Ta4Sn (C2/m) was studied in DFT (r2SCAN), where its cell volume per atom equals 19 Å3/atom.